Simulation summary

| Crystal | Space group | System | Method | Volume [Å³/atom] |
|---|---|---|---|---|
| TaW<sub>4</sub> | I4/m | - | PET-OMat-S (machine-learned potential) | 16.5 |
| mu-Nb<sub>6</sub>Co<sub>7</sub> | R-3m | - | HSE06 | 14.4 |
| MoWSi4 | P4/nmm | +1% biaxial strain in the (001) plane | r2SCAN | 13.6 |
| NaAgI<sub>6</sub> | P-1 | +0.75% biaxial strain in the (001) plane | r2SCAN | 44.9 |
| La<sub>2</sub>STeH<sub>2</sub> | P-3m1 | - | MS1 | 20.4 |
| ScPb<sub>2</sub>TaO<sub>6</sub> | P4/mbm | -1% uniaxial strain along [100] | SevenNet-0 (machine-learned potential) | 13.7 |
| Mg<sub>4</sub>Sc<sub>5</sub>Ni | P4/mmm | +1% uniaxial strain along [001] | HSE06 | 22.0 |
| TiMoCN | R3m | - | PBEsol | 9.8 |
| Sr<sub>2</sub>FeMoSe<sub>6</sub> | Fm-3m | - | PBEsol | 23.7 |
| C54 RuAl<sub>2</sub> | - | +1% biaxial strain in the (001) plane | HSE06 | 13.8 |
| Ca<sub>2</sub>Co<sub>3</sub>Au | R-3m | - | PBEsol | 16.2 |
| Rb<sub>5</sub>CuBiAs | R3m | - | SevenNet-l3i5 (machine-learned potential) | 39.8 |
| Ti<sub>2</sub>RuNi<sub>2</sub>Al<sub>5</sub> | P4/mmm | - | PBEsol | 13.7 |
| AgHSe | Cc | - | optB88-vdW | 19.3 |
| Ba<sub>2</sub>CuAgSb<sub>2</sub> | P-6m2 | -2% uniaxial strain along [11-20] | HSE06 | 30.5 |
| C<sub>6</sub>Br<sub>6</sub> | P2<sub>1</sub>/c | - | r²SCAN+D3(BJ) | 21.0 |